Computed values

Within HISS, Sn on In's site next to a vacancy of O in bixbyite In2O3 (space group Ia-3) (on the In site with 6 O neighbours at a mean 2.19 Å, net spin 0 μB at charge +3 and 1 μB at charge +2) (remark: one charge is never the lowest (negative U); the pair isn't bound at some charges; the host also self-traps holes; from an extrapolated curve; such barriers missed their lab check, and real ones can be far lower) is found to have a hole capture barrier from Marcus theory (initial charge state +2) of 1.73 eV.
Within HSE06-D3(BJ)//r²SCAN+rVV10, the reaction GaBr* + F* + HBr(g) → GaBr2* + HF(g) at a top Ga atom (originally bonded to 5 F) on GaF3(01-12) at its fivefold site (surface unit cell of 2.01 nm²) (remark: not checked against measurements; a state may be metastable) is found to have a reaction energy for uptake of the ligand of 0.12 eV.